Compound & Space group & Case & Method & Mean distance to the nearest neighbour [Å] & Distance between the film's outermost nuclei [Å] & Shortest distance between two atoms [Å] \\
\hline
SrCuP & P-6m2 & (11-20) surface, 10.1 Å film & r²SCAN & 2.510 & 8.347 & 2.215 \\